Simulation summary

α′-Ag3In (space group Pm-3m), Bi substituting for In, 1 in 8 / r2SCAN+SOC (remark: doubtful) / substitution energy 0.8 eV
CaBiO$_{2}$I (space group Cmcm, #63) / DFT-PBEsol / lowest optical phonon at the zone centre (negative if imaginary) 53.18 cm⁻¹
Yb$_{5}$Cu$_{2}$Cd (space group Fmmm, #69) / AM05 / density of states within about 0.4 eV of the Fermi level 0.567 states/eV per atom
MgLa$_{2}$GeO$_{6}$ (space group R$\bar{3}$, #148), europium-on-lanthanum substitution, 1/6 substitution / DFT-PBEsol / lattice constant a 5.500 Å / lattice constant c 13.22 Å / mean distance from the doped site to its 3 nearest neighbours 2.341 Å / change in volume per atom -0.678 %
LaOsGe3 (space group I4mm) / DFT-HSE06 / density of states within about 0.4 eV of the Fermi level 0.293 states/eV per atom
Hf$_{3}$ZrN$_{3}$(11$\bar{2}$0) (space group R3m, #160), 6.4 Å thin film / DFT-PBEsol / density of states within about 0.2 eV of the Fermi level 0.606 states/eV per atom
chalcopyrite CuGaTe$_{2}$, aluminum-on-copper substitution, 1/8 substitution / MACE-MPA-0+D3(BJ) (machine-learned potential) / substitution energy 0.4 eV
InSb5Te9 (space group Cm), sheet, 2 layers / r2SCAN+D4 (remark: doubtful) / ionization potential 5.0 eV
Ca$_{3}$Cu$_{2}$Al$_{7}$ (space group C2/m, #12), palladium-on-copper substitution, 1/6 substitution / DFT-PBEsol / substitution energy -1.3 eV
Au$_{2}$Ag$_{3}$In$_{2}$ (space group C2/m, #12) / PET-MAD-S 1.6 (machine-learned potential) / formation energy -0.1 eV per atom
TaNbCN (space group P63mc), neutral N vacancy, 32-atom cell, from the pure elements / DFT-r2SCAN / formation energy 2.7 eV
ordered Sr$_{0.5}$Ca$_{0.5}$CrO$_{4}$ (space group I$\bar{4}$m2, #119) / optPBE-vdW / calculated widest gap near the Fermi level 2.490 eV / calculated gap between filled and empty levels 2.490 eV
Sc$_{2}$Pt$_{4}$AlGe (space group Amm2, #38) / optB88-vdW (remark: doubtful: it includes the strain energy of another functional's geometry) / formation energy -1.1 eV per atom
Yb$_{2}$NbAsO$_{8}$ (space group I$\bar{4}$m2, #119) / DFT-PBEsol / mean electron effective mass 0.63 electron masses
kagome-staircase Ni$_{3}$V$_{2}$O$_{8}$, platinum-on-vanadium substitution, 1/4 substitution / DFT-r2SCAN / lattice constant a 5.855 Å / lattice constant b 11.43 Å / lattice constant c 8.289 Å / mean distance from the doped site to its 4 nearest neighbours 1.966 Å / change in volume per atom 1.237 %
Hf$_{5}$C$_{4}$N(100) (space group C2/m, #12), 9.4 Å thin film / r2SCAN+D3(BJ) / density of states within about 0.2 eV of the Fermi level 0.429 states/eV per atom
BaAg$_{2}$ZnF$_{8}$ (space group P$\bar{1}$, #2), neutral native fluorine interstitial, 36-site supercell, all Δμ = 0 relative to the elemental phases / optPBE-vdW (remark: doubtful: it includes the strain energy of another functional's geometry) / formation energy -1.2 eV
CuIrCl$_{6}$ (space group C2/m, #12), neutral iridium monovacancy, 32-site supercell, all Δμ = 0 relative to the elemental phases / BEEF-vdW (remark: doubtful: it includes the strain energy of another functional's geometry) / formation energy 3.8 eV
ordered Hf$_{0.5}$ZrTi$_{0.5}$N (space group Amm2, #38) / DFT-PBEsol / volume 15 Å³ per atom
Ca2SOCl2 (space group C2) / r2SCAN0 / calculated band gap 4.5 eV
Ti$_{4}$Ir$_{7}$Si$_{6}$ (space group Im$\bar{3}$m, #229), tantalum-on-titanium substitution, 1/8 substitution / vdW-DF-cx (remark: doubtful: it includes the strain energy of another functional's geometry) / substitution energy 1.3 eV
Co$_{3}$Pt$_{2}$Pd$_{2}$Ni (space group P$\bar{4}$m2, #115), copper-on-cobalt substitution (site 3 of 3), 1/12 substitution / DFT-PBEsol / substitution energy -0.2 eV
UNi$_{2}$Si$_{2}$ (space group Fmmm, #69), germanium-on-silicon substitution, 1/12 substitution / DFT (LDA) (remark: doubtful: it includes the strain energy of another functional's geometry) / substitution energy 0.5 eV
AlNbO4 (space group P2/c), (001) surface, 7.3 Å film / TASK / electron affinity 3.0 eV